Calculated properties

[r2SCAN meta-GGA] a-In–Ga–Zn–O with cation ratio In:Ga:Zn = 2:1:2, Ga atom (bonded to 4 O; 3.14 Å from the defect) at an O vacancy (charge +2; the missing O was bonded to 2 In and 1 Zn; nearest metals In at 2.3 Å, In at 2.4 Å, Zn at 2.8 Å, In at 2.8 Å and In at 3.1 Å) (remark: not checked against measurements; a learned potential made the glass; without the cell's charged background, about 0.2 eV higher per unit of positive charge; with the core hole its sign may differ): initial-state Ga 1s binding-energy shift (relative to its element's mean in the defect-free film) = -0.07 eV, initial-state Ga 1s binding-energy shift (relative to the same atom without the defect) = 0.00 eV
[r2SCAN meta-GGA] glassy InGaZnO4, Ga atom (bonded to 4 O; 3.65 Å from the defect) at an O vacancy (charge 0; the missing O was bonded to 2 In and 1 Zn; nearest metals In at 1.7 Å, In at 2.0 Å, Zn at 2.6 Å, Ga at 3.4 Å and Ga at 3.7 Å) (remark: not checked against measurements; a learned potential made the glass; with the core hole its sign may differ): initial-state Ga 1s binding-energy shift (relative to its element's mean in the defect-free film) = 0.02 eV, initial-state Ga 1s binding-energy shift (relative to the same atom without the defect) = 0.07 eV
[r2SCAN meta-GGA] glassy Ga2O3, Ga atom (with a share of the trapped electrons; neighbours O at 1.87 and 1.94 Å; nearest metal Ga at 2.49 Å; 3.2 Å from the defect) at interstitial H (charge -1; as a hydroxyl; nearest metals Ga at 2.4 Å, Ga at 2.4 Å, Ga at 2.8 Å, Ga at 3.2 Å and Ga at 3.4 Å) (remark: not checked against measurements; a learned potential made the glass; metals trap two of the electrons, and in HSE06 such forms are almost never as stable as charge +1; includes a lasting rearrangement of the glass; without the cell's charged background, about 0.2 eV higher per unit of positive charge; with the core hole its sign may differ): initial-state Ga 1s binding-energy shift (relative to its element's mean in the defect-free film) = 0.44 eV, initial-state Ga 1s binding-energy shift (relative to the same atom without the defect) = -0.21 eV
[r2SCAN meta-GGA] a-In–Ga–Zn–O with cation ratio In:Ga:Zn = 1:2:1, Ga atom (bonded to 4 O and 1 H; to 5 O without the defect; 2.06 Å from the defect) at interstitial H (charge -1; as H on metal; nearest metals Zn at 1.5 Å, Ga at 2.1 Å, In at 3.3 Å, Zn at 3.4 Å and Ga at 3.5 Å) (remark: not checked against measurements; a learned potential made the glass; usually not the lowest form at this charge; includes a lasting rearrangement of the glass; without the cell's charged background, about 0.2 eV higher per unit of positive charge; with the core hole its sign may differ): initial-state Ga 1s binding-energy shift (relative to its element's mean in the defect-free film) = 0.04 eV, initial-state Ga 1s binding-energy shift (relative to the same atom without the defect) = 0.34 eV
[r2SCAN meta-GGA] a-In–Ga–Zn–O with cation ratio In:Ga:Zn = 4:2:3, Ga atom (bonded to 5 O; 3.95 Å from the defect) at an O vacancy (charge 0; the missing O was bonded to 3 In and 1 Zn; nearest metals In at 1.9 Å, In at 2.2 Å, Zn at 2.3 Å, In at 2.3 Å and Zn at 3.2 Å) (remark: not checked against measurements; a learned potential made the glass; it may ionize in a larger cell; with the core hole its sign may differ): initial-state Ga 1s binding-energy shift (relative to its element's mean in the defect-free film) = -0.26 eV, initial-state Ga 1s binding-energy shift (relative to the same atom without the defect) = -0.06 eV
[r2SCAN meta-GGA] amorphous In-Ga mixed oxide with a molar In-to-Ga ratio of 1:1, Ga atom (bonded to 5 O; 3.78 Å from the defect) at an O vacancy (charge 0; the missing O was bonded to 1 In and 2 Ga; nearest metals Ga at 1.5 Å, Ga at 1.6 Å, In at 2.3 Å, In at 3.5 Å and Ga at 3.6 Å) (remark: not checked against measurements; a learned potential made the glass; includes a lasting rearrangement of the glass; with the core hole its sign may differ): initial-state Ga 1s binding-energy shift (relative to its element's mean in the defect-free film) = -0.24 eV, initial-state Ga 1s binding-energy shift (relative to the same atom without the defect) = -0.06 eV
[r2SCAN meta-GGA] amorphous In-Ga oxide (In:Ga = 2:1), Ga atom (bonded to 5 O; 3.31 Å from the defect) at an O vacancy (charge 0; the missing O was bonded to 3 In and 1 Ga; nearest metals In at 1.7 Å, In at 2.0 Å, Ga at 2.2 Å, In at 2.7 Å and Ga at 3.3 Å) (remark: not checked against measurements; a learned potential made the glass; includes a lasting rearrangement of the glass; with the core hole its sign may differ): initial-state Ga 1s binding-energy shift (relative to its element's mean in the defect-free film) = -0.09 eV, initial-state Ga 1s binding-energy shift (relative to the same atom without the defect) = 0.12 eV
[r2SCAN meta-GGA] a-In–Ga–Zn–O with cation ratio In:Ga:Zn = 3:2:1, Ga atom (bonded to 4 O; 2.70 Å from the defect) at interstitial H (charge +1; as a hydroxyl; nearest metals Ga at 2.4 Å, Ga at 2.7 Å, In at 2.8 Å, Ga at 3.1 Å and Ga at 3.4 Å) (remark: not checked against measurements; a learned potential made the glass; without the cell's charged background, about 0.2 eV higher per unit of positive charge; with the core hole its sign may differ): initial-state Ga 1s binding-energy shift (relative to its element's mean in the defect-free film) = 0.07 eV, initial-state Ga 1s binding-energy shift (relative to the same atom without the defect) = 0.17 eV